DFT results

Mg₃CdCu₆Si₂ (No. 156) by GGA-PBEsol -> formation energy referenced to the P63/mmc phases of Mg₂Cu₃Si and Cd₂Cu₃Si -8.993 meV/atom